First-principles data

| Formula | System | Functional | Remark | Result |
|---|---|---|---|---|
| Al0.25Ga0.75N/Si3N4 heterostructure formed on the polar surfaces of Al0.25Ga0.75N | N vacancy (charge +1; 5.3 Å into the amorphous Si3N4 from the interface at the N face (000-1) of Al0.25Ga0.75N; nearest its centre are Si at 1.4 Å, Si at 1.8 Å and N at 2.2 Å) in a stack | PBEsol on HSE06 geometries | atoms' shifts narrowly missed their lab check; one small model of the interface; includes a wider rearrangement of the stack | initial-state Si 2p XPS shift produced by the defect at a single atomic site 1.4 Å from its center 0.06 eV; initial-state Si 2p XPS shift produced by the defect at a single atomic site 1.8 Å from its center -0.48 eV; initial-state N 1s XPS shift produced by the defect at a single atomic site 2.2 Å from its center 0.23 eV; defect-induced initial-state N 1s binding-energy shift for one atom 2.7 Å from the defect center (lower-valued of 2 site types at that distance) -0.27 eV; defect-induced initial-state N 1s binding-energy shift for one atom 2.7 Å from the defect center (higher-valued of 2 site types at that distance) 0.24 eV; initial-state Si 2p XPS shift produced by the defect at a single atomic site 2.7 Å from its center -0.36 eV |
| SiO2-on-Si3N4 structure | N dangling bond (backed by two Si) with Se in place of the N (charge +1; spin moment 1 μB; 5.5 Å into the amorphous Si3N4 from the interface; nearest its centre are Se at 0.0 Å, Si at 2.3 Å and Si at 2.3 Å) in a stack | PBEsol on HSE06 geometries | atoms' shifts narrowly missed their lab check; one small model of the interface | defect-induced initial-state Si 2p binding-energy shift for one atom 3.5 Å from the defect center (higher-valued of 2 site types at that distance) 0.72 eV |
| Si4O5N2 on Si(001) | O vacancy with added 2 F (charge 0; 1.5 Å into the amorphous Si4O5N2 from the interface; nearest its centre are Si at 1.2 Å, F at 1.4 Å and O at 1.6 Å) in a stack | PBEsol on HSE06 geometries | atoms' shifts narrowly missed their lab check; one small model of the interface | initial-state Si 2p XPS shift produced by the defect at a single atomic site 1.2 Å from its center 0.11 eV; initial-state O 1s XPS shift produced by the defect at a single atomic site 1.6 Å from its center -0.06 eV; initial-state O 1s XPS shift produced by the defect at a single atomic site 1.7 Å from its center -0.01 eV; initial-state N 1s XPS shift produced by the defect at a single atomic site 2.3 Å from its center -0.11 eV; initial-state Si 2p XPS shift produced by the defect at a single atomic site 2.9 Å from its center 0.11 eV; initial-state Si 2p XPS shift produced by the defect at a single atomic site 3.0 Å from its center -0.03 eV |
| SiO2 on Si(001) (model 3) | regular Si-Si bond with added O (charge 0; 1.5 Å into the Si from the interface; nearest its centre are O at 0.4 Å, Si at 1.5 Å and Si at 1.5 Å) in a stack | PBEsol on HSE06 geometries | atoms' shifts narrowly missed their lab check; one small model of the interface | defect-induced initial-state Si 2p binding-energy shift for one atom 3.4 Å from the defect center (lower-valued of 2 site types at that distance) -0.07 eV; defect-induced initial-state Si 2p binding-energy shift for one atom 3.4 Å from the defect center (higher-valued of 2 site types at that distance) 0.23 eV; defect-induced initial-state Si 2p binding-energy shift for one atom 3.5 Å from the defect center (lower-valued of 2 site types at that distance) -0.42 eV; defect-induced initial-state Si 2p binding-energy shift for one atom 3.5 Å from the defect center (higher-valued of 2 site types at that distance) 0.44 eV; initial-state Si 2p XPS shift produced by the defect at a single atomic site 3.6 Å from its center 0.11 eV; defect-induced initial-state Si 2p binding-energy shift for one atom 3.7 Å from the defect center (lower-valued of 2 site types at that distance) 0.06 eV |
| HfO2/SiO2/strained-Si0.75Ge0.25(001) stack (Si in-plane lattice parameter) | interstitial H (charge 0; spin moment 1 μB; 1.4 Å into the amorphous SiO2 from the Si0.75Ge0.25/SiO2 interface at the channel's lower face; nearest its centre are H at 0.0 Å, Si at 1.5 Å and H at 2.4 Å) in a stack | PBEsol on HSE06 geometries | atoms' shifts narrowly missed their lab check; one small model of the interface; the alloy is an ordered stand-in | initial-state Si 2p XPS shift produced by the defect at a single atomic site 1.5 Å from its center -0.14 eV; initial-state O 1s XPS shift produced by the defect at a single atomic site 2.5 Å from its center 0.05 eV; initial-state O 1s XPS shift produced by the defect at a single atomic site 2.7 Å from its center -0.02 eV; mean defect-induced chemical shift of the oxygen 1s binding energy (initial state, 2 atoms at 3.0 Å from the defect centre) 0.02 eV; initial-state Ge 2p XPS shift produced by the defect at a single atomic site 3.1 Å from its center 0.03 eV; mean defect-induced chemical shift of the silicon 2p binding energy (initial state, 2 atoms at 3.3 Å from the defect centre) -0.03 eV |